Simulation summary

[r2SCAN meta-GGA] TmK3F6 (No. 14): average atomic basin volume of potassium from Bader analysis = 19.9 Å^3, average atomic basin volume of thulium from Bader analysis = 12.1 Å^3, average atomic basin volume of fluorine from Bader analysis = 18.1 Å^3
[r2SCAN meta-GGA] Pt3Ge2Si2 (No. 12): Si 3p PDOS per atom integrated over occupied states = 2.6, barycentre of the filled part of the Si 3p band referenced to the Fermi energy = -4.26 eV